First-principles data

* amorphous In-Ga-Zn oxide (In:Ga:Zn = 1:3:2), Ga atom (neighbours O at 1.84, 1.92, 1.96 and 1.99 Å; H at 1.80 Å; nearest metal Zn at 2.87 Å; 1.8 Å from the defect) at an O vacancy holding one H (charge +1; as H on metal; the missing O was bonded to 2 In and 1 Ga; nearest metals Ga at 1.8 Å, In at 2.1 Å, In at 2.2 Å, Ga at 3.1 Å and Ga at 3.2 Å): r2SCAN meta-GGA (remark: not checked against measurements; a learned potential made the glass; without the cell's charged background, about 0.2 eV higher per unit of positive charge; with the core hole its sign may differ) initial-state gallium 1s core-electron binding energy minus its mean value in the film without defects 0.94 eV, initial-state gallium 1s core-electron binding energy minus that of the same atom without the defect 0.72 eV
* 5-layer stack of MoS2 in AbA BcB CbC BcB CaC stacking, stacking written from the bottom layer up, anion sites capitalized: DFT-LDA (remark: not checked against measurements) vdW gap d_vdW between layers 1 and 2 from the bottom (atomic plane to atomic plane) 2.894 Å, vdW gap d_vdW between layers 2 and 3 from the bottom (atomic plane to atomic plane) 2.928 Å, vdW gap d_vdW between layers 3 and 4 from the bottom (atomic plane to atomic plane) 2.929 Å, vdW gap d_vdW between layers 4 and 5 from the bottom (atomic plane to atomic plane) 2.896 Å
* reaction Co(CH3CH(CH2)NC(CH3)NCH(CH3)CH3)(iPr-amd)* → Co(iPr-amd)* + CH3CH(CH2)NC(CH3)NCH(CH3)CH3* on Al/Co-terminated CoAl(110), iPr-amd: N,N'-diisopropylacetamidinate: harmonic transition-state theory on RPBE//rev-vdW-DF2 (remark: the program warned about an electronic state) log10 k_fwd (s⁻¹) at 200 °C 0.2, log10 k_fwd (s⁻¹) at 300 °C 2.4, log10 k_fwd (s⁻¹) at 400 °C 3.9, log10 kb (s⁻¹ per site, unit coverages) at 300 °C -7.2
* α-quartz SiO2 [P3_221], Ge–N defect pair (Ge_Si–N_O), charge +1, C1 symmetry, atom: the defect's N, with 1 Si and 1 Ge as neighbours: r2SCAN meta-GGA largest principal self-force constant with all other atoms frozen 31.3 eV/Å², on-site IFC (intermediate axis, other atoms fixed) 5.83 eV/Å², minimum principal value of the onsite force-constant tensor Φii (all other atoms clamped) 3.86 eV/Å²
* otherwise clean Si(001)-2×1, band of the bend of SiH bonded to three Si (2 modes per cell) at the reacting site after the step SiH2* → SiH* + H* (bridging neighbouring atoms of two dimers in one row (Si and Ge)), 2.4 nm² cell: r2SCAN+rVV10 (remark: the product may have lower forms) intensity-weighted average harmonic wavenumber 614 cm⁻¹, harmonic band position after H → D exchange 454 cm⁻¹
* amorphous Al2O3 bearing 7.2 OH groups per square nanometer, C atom (bonded to 3 H and C) of intact adsorbed SiMe3(OEt), surface coverage 0.90 nm⁻²: r2SCAN+rVV10 (remark: one small patch, and a learned potential made the glass; the surface is metastable, as it has a lower form) length of the C–H bond 1.09 Å, internuclear distance of the carbon-carbon bond 1.51 Å, vertical offset Δz from the highest non-H atom of the pre-adsorption surface 0.4 Å
* CH3CH2I* → CH2CH2I* + H* on EtCp-precovered Ru(0001) (1.9 EtCp/nm²), surface cell area 1.59 nm²: RPBE//rev-vdW-DF2 (remark: the saddle is mainly another motion than the bond's breaking; a reactant or product has no intact minimum; further bonds break past the saddle) activation energy from the adsorbed reactant 0.09 eV
* V2CAs MAX phase, relaxed using the r2SCAN functional: r2SCAN + Boltzmann transport with a constant mean free path (remark: this method missed its lab check) initial slope dρ_H/dB of the ordinary Hall resistivity for B ∥ a at 295 K (negative if electron-like) -0.818 ×10⁻¹⁰ m³/C, initial slope dρ_H/dB of the ordinary Hall resistivity at 295 K for B ∥ c (negative if electron-like) -2.93 ×10⁻¹⁰ m³/C, direction-averaged initial slope dρ_H/dB of the ordinary Hall resistivity at 295 K (negative if electron-like) -1.52 ×10⁻¹⁰ m³/C
* amorphous gallium-zinc oxide (1:2 Ga:Zn), O atom (bonded to 2 Ga and 2 Zn; 2.68 Å from the defect) at interstitial H (charge -1; as H on metal; nearest metals Zn at 1.6 Å, Zn at 1.8 Å, Ga at 2.8 Å, Ga at 2.9 Å and Ga at 3.1 Å): LAK on r2SCAN geometries (remark: such values missed their lab check; a learned potential made the glass; usually not the lowest form at this charge) nuclear quadrupole coupling constant C_Q of ¹⁷O 2.47 MHz
* formation of the Co(O2CH)⁺/O2CH⁻ ion pair in electron collisions with free Co(O2CH)2 molecules: ωB97M-V//ωB97X-D3(BJ) (remark: not checked against measurements) Eth (thermochemical, 0 K) 9.01 eV
* hydroxylated (-111) surface of monoclinic ZrO2, with 4.5 bridging OH groups per nm², bis(ethylcyclopentadienyl)ruthenium adsorbed on a full inhibitor layer of aniline (bound by aniline + OH* → C6H6N* + H2O; 2.3 per nm²), 1.33 nm² supercell: ωB97M-V//r2SCAN+rVV10 (remark: not checked against measurements) adsorption energy for molecular (undissociated) adsorption, negative if favorable -1.19 eV
* amorphous ZrO2/amorphous Al2O3 heterostructure, Al atom (bonded to 5 O at 1.83 to 1.95 Å; 1.6 Å from the defect's centre; 0.1 Å into the amorphous ZrO2 from the interface) at an O vacancy (charge +2; 1.7 Å into the amorphous ZrO2 from the interface) in a stack: r2SCAN ΔSCF on HSE06 geometries (remark: atoms' shifts narrowly missed their lab check; one small model of the interface; includes a wider rearrangement of the stack; the frozen core made Al's shifts 12% off in test molecules; includes this model's interface dipole) Al 2p core-level shift with respect to the mean binding energy in the interior of a-Al2O3 without the defect 0.73 eV